Calculated properties

Crystal, Symmetry, Case, Functional, Remark, Result
CaSi2 (calcium disilicide), "R-3m, #166", Si_Ca–V_Ca defect complex, DFT (PBEsol), the same calculation in r2SCAN missed its lab check on diffusion in compounds, effective defect formation energy in the stoichiometric compound at 300 °C 2.15 eV
Pd_6/NH-TiN(111) (full NH layer on the next N sites), -, "best structure from the search, no reaction with the substrate", r²SCAN+rVV10, this method missed its lab check; an idealized termination, energy gain per atom on clustering of isolated adatoms (positive if clustering is favorable) 1.13 eV; detachment energy of one atom to an isolated adatom 1.65 eV; binding energy per atom relative to free atoms (positive = bound) 2.63 eV; splitting energy into 4-atom + 2-atom adsorbed clusters 2.56 eV; splitting energy into 3-atom + 3-atom adsorbed clusters 2.94 eV
Si(111) slab bearing a single chemisorbed CH3 on every top-layer atom, -, "band of the umbrella of CH3 bonded to Si (9 modes per cell), cell area 1.2 nm²", DFT (PBEsol), not checked against measurements, IR intensity per cell from the dynamic dipole normal to the surface 60 km/mol
F_O defect in a-In-Ga-Zn-O with a cation ratio of In:Ga:Zn = 1:4:1, -, O site originally coordinated by two Ga at 1.82 and 1.83 Å and one Zn at 2.02 Å, hybrid DFT (HSE06), "a learned potential made the glass; not checked against measurements; one site in one model; the ion has left its site, so it's more like an interstitial near a neutral vacancy", charge-state transition level (+/-) under the CBM -0.18 eV
CH3NH2* → CH3* + NH2* on the Si-terminated C49-TiSi2(021) surface (a < c < b), -, -, r²SCAN+rVV10//rev-vdW-DF2, not checked against measurements, ΔE_rxn (species adsorbed separately) -1.88 eV
bare a-InGaZnO4, -, "C atom (bonded to 3 H and Al; C-Al 1.95 Å) of intact adsorbed AlMe3, areal coverage of 0.86 per square nanometer", PBEsol ΔSCF on r²SCAN+rVV10 geometries, "its lab check passed, but had no case like this; one small patch, and a learned potential made the glass; at best metastable, as a reacted form is lower", C 1s XPS binding energy referred to the vacuum level of the surface before adsorption and calibrated to a single measured peak 289.02 eV
(10-10) surface of hexagonal close-packed ruthenium with one adsorbed tantalum atom per surface cell, -, "termination with the outermost layer 0.78 Å above the one beneath it, 92 Å² surface supercell", r²SCAN + Boltzmann transport, this method missed its lab check, "complement of the specularity parameter, 1 - p (0 for specular scattering) 0.722; current-direction-averaged slope of film resistivity versus inverse thickness per surface, thick-film limit 4.88 μΩ cm nm; thickness-normalised excess resistivity Δρ·d for one surface of a thick film, current in the [1-210] direction 6.23 μΩ cm nm; thickness-normalised excess resistivity Δρ·d for one surface of a thick film, current in the [0001] direction 3.53 μΩ cm nm; σ_d (diffuse scattering, per defect) 24.7 Å²; increase in ρt over the clean surface, normalized to 1 defect per nm² 1.67 μΩ cm nm"
Ta on Mo's site beside an adatom of H in free-standing monolayer 2H-MoTe2, -, -, hybrid DFT (HSE06), the same atoms are lower as another defect; such values missed their lab check, charge-state transition level (+/0) referenced to the VBM -0.12 eV; charge-state transition level (+/0) under the CBM 1.69 eV; ε(+1/0) − E_vac -5.34 eV
Al3Sc (scandium trialuminide), "Pm-3m, #221", "rhodium diffusion by exchange with a vacancy, substituting for Al, as a complex with a vacant Al site", RPBE on r²SCAN geometries, not checked against measurements, solute–vacancy binding energy (positive = attractive) -0.11 eV
clean Rh(111), -, "C atom (bonded to 3 C and Ru; C-C 1.45 to 1.51 Å, C-Ru 2.29 Å) of intact adsorbed Ru(EtCp)2, areal coverage of 1.01 per square nanometer", r²SCAN on r²SCAN+rVV10 geometries, "partly dissociated, with a bond stretched by over 18%", "initial-state Bader charge of C (no core hole) -0.09 e; Bader charge of C with the core hole (hole charge included) -1.08 e; number of electrons gained by the adsorbate on core-hole formation from Bader analysis, which overestimates the charge transfer 0.85"
O vacancy holding two H in amorphous In-Ga oxide (In:Ga = 1:2), -, site average, HSE06 (relaxed in HSE06), a learned potential made the glass; not checked against measurements, "H incorporation energy per atom in the vacancy, referenced to H2 gas, charge 0 when empty and 0 when filled, Fermi level at the CBM (negative is favorable) 0.14 eV; H incorporation energy per atom in the vacancy, referenced to H2 gas, charge +2 when empty and 0 when filled, Fermi level at the CBM (negative is favorable) 0.04 eV"
surface reaction NH2_ads → NH_ads + H_ads on single-crystal Mo(321), -, -, RPBE//rev-vdW-DF2, not checked against measurements, ΔE_rxn (species adsorbed separately) -0.27 eV
wet-etch step in which aqueous Cl⁻ breaks the Ga-N bond of the GaN cluster model Ga(OH)2(H2O)-NHGa(OH)2(H2O), -, "1 M etchant, 3 more waters treated explicitly, bond from the metal to the incoming group forms first", ωB97M-V/SMD//B3LYP-D4, "this method missed its lab check; in ωB97M-V/SMD it lies below a neighboring minimum, so is no barrier from that side; includes the metal's uptake of water; the metal may hold too few waters; forms with a further bridge, which can be much lower, were left out", "ΔG_TS1 referenced to the separate reactants (Ga–Cl bond making and H transfer, T = 25 °C) 1.0 kJ mol⁻¹"
"otherwise H-covered Si(001)-2×1, with its top three layers of Ge", -, "reaction Cl* + H* → HCl(g) (recombinative desorption) at neighbouring atoms of two dimers in one row (Ge-Cl and Ge-H), 2.36 nm² surface cell", r²SCAN+rVV10, the saddle may be that of another motion, transition-state interatomic distance of the Cl–H bond made in the reaction 1.32 Å; transition-state interatomic distance of the Ge–H bond broken in the reaction 2.34 Å; transition-state interatomic distance of the Ge–Cl bond broken in the reaction 3.91 Å; lower bound on the size of the imaginary frequency along the reaction coordinate at the TS 141 1/cm
intermediate of the gas-phase oxidative addition Rh(acac) + H2 → RhH2(acac), -, "triplet, with both the old and the new bonds; acac: acetylacetonate", ωB97X-D3(BJ), -, "breaking H–H bond length 0.87 Å; Mayer bond order of the H-H bond cleaved in the reaction 0.61; Rh-H distance, shorter of the reaction's new bonds 1.71 Å; Mayer bond order (MBO) of the shorter Rh–H bond made in the reaction 0.39; internuclear distance R(Rh–H) for the longer bond formed on going from reactants to products 1.72 Å; bond order from Mayer analysis of the longer Rh–H bond formed on going from reactants to products 0.41"
"methylated amorphous SiO2 as a model for SiOCH, with 2.8 Si–CH3 nm⁻² and 1.4 OH nm⁻²", -, "reaction triazole → C2H2N3* + H* (by N-H scission, opening one of the surface's Si-O bonds; triazole = 1,2,4-triazole), 1.45 nm² supercell", r²SCAN+rVV10, one patch of a glass that a learned potential made; the slab may have a lower form, Bader charge of the reacting O atom at the transition state -1.56 e; Bader charge of the reacting Si atom at the transition state 3.23 e; Bader charge of the reacting H atom at the transition state 0.60 e
the gas-phase dissociative electron attachment e⁻ + SiMe2(OEt)2 → SiMe(OEt)2⁻ + CH3, -, -, r²SCAN-D4//ωB97X-D3(BJ), not checked against measurements, thermochemical reaction threshold ΔE(0 K) 2.75 eV
gaseous TiCp(NMe2)3, -, name: (cyclopentadienyl)tris(dimethylamido)titanium, r²SCAN-D4//ωB97X-D3(BJ), not checked against measurements, first vertical ionization energy 6.57 eV; adiabatic IP 6.30 eV; adiabatic electron affinity EA_ad 0.41 eV; vertical detachment energy of the anion 0.71 eV
a free-standing (101) film of 10 cation layers cut from tetragonal (P42/nmc) ZrO2, -, "indexed on a 3.6 × 3.6 × 5.2 Å cell, bare", r²SCAN+rVV10, not checked against measurements, surface energy (mean of both faces) 1.5 J/m^2; total energy relative to the bulk m-phase (P21/c) 268.4 meV per cation; E(parent bulk) − E(monoclinic P21/c bulk) 60.9 meV per cation; abs. face-to-face vacuum-level offset 0.00 eV
"tricarbonyl(2,3-dimethylbutadiene)ruthenium adsorbed on β-Si3N4(0001) with 6.0 F and 6.0 NH per nm²", -, "coverage 0.67 per nm², intact", r²SCAN+rVV10, -, "deformation energy of the surface 0.01 eV; molecular deformation energy on adsorption 0.03 eV; interaction energy of adsorbate and substrate frozen in their adsorbed geometries -0.68 eV; E_ads,nl (nonlocal dispersion part of the adsorption energy) -0.46 eV"
electron-attachment-induced cleavage of vapor-phase NHF into neutral NF and the atomic hydrogen anion, -, -, B2GP-PLYP-D3(BJ)//ωB97X-D3(BJ), not checked against measurements, thermochemical reaction threshold ΔE(0 K) 2.56 eV
conversion of adsorbed cyclo[CCCHCHCH] to adsorbed CCHCHCHC on CoAl(110) terminated by both Al and Co, -, -, harmonic transition-state theory on RPBE//rev-vdW-DF2, -, log₁₀ of the forward rate constant k_f (s⁻¹) at 200 °C 7.3; log₁₀ of the forward rate constant k_f (s⁻¹) at 300 °C 8.3; log₁₀ of the forward rate constant k_f (s⁻¹) at 400 °C 9.0; log10(k_rev/s⁻¹) at 300 °C -2.5
splitting of Ru(CO)(PH3)⁺ in vacuum into neutral Ru(PH3) and the CO cation, -, -, ωB97M-V//ωB97X-D3(BJ), "not checked against measurements; a species has a lower, rearranged form", dissociation energy (T = 0 K) 9.58 eV
N dangling bond (backed by two Si) with added H near the interface of nitrided SiO2 on Si0.75Ge0.25(110) strained to Si, -, "in the Si0.75Ge0.25, 0.2 Å away from interface 2", DFT (r2SCAN), one site in one model; the defect moves or rebonds away from this site; a lower structure may be missing; the same calculation in HSE06 missed its lab check, binding energy (positive if bound) relative to interstitial H 5.3 Å into the amorphous SiO2 (Fermi level at the VBM of Si0.75Ge0.25) 2.07 eV; binding energy (positive if bound) relative to interstitial H 5.3 Å into the amorphous SiO2 (Fermi level at mid-gap of Si0.75Ge0.25) 2.48 eV; binding energy (positive if bound) relative to interstitial H 5.3 Å into the amorphous SiO2 (Fermi level at the CBM of Si0.75Ge0.25) 2.21 eV